First-principles data

| formula | space group | case | functional | result |
|---|---|---|---|---|
| Hf2GaC | P63/mmc, #194 | - | PBEsol | lowest optical-branch frequency at the BZ center (negative for an imaginary mode) 52.85 cm^-1; basal-plane resistivity due to electron-phonon scattering at 300 K 12.68 μΩ-cm; phonon contribution to the c-axis resistivity at 300 K 67.34 μΩ-cm; e-ph coupling constant 0.252; electron mean free path at 300 K 10.63 nm |
| Ti4Bi2Sb5As | Amm2, #38 | +1.2% biaxial strain in the (010) plane | r²SCAN | lowest optical-branch frequency at the BZ center (negative for an imaginary mode) 60.57 cm^-1 |
| In4NSbPAs | Cm, #8 | - | r²SCAN | lowest optical-branch frequency at the BZ center (negative for an imaginary mode) 40.92 cm^-1 |
| Sn2Si2CGe3 | Pmm2, #25 | - | LDA | lowest optical-branch frequency at the BZ center (negative for an imaginary mode) 55.07 cm^-1 |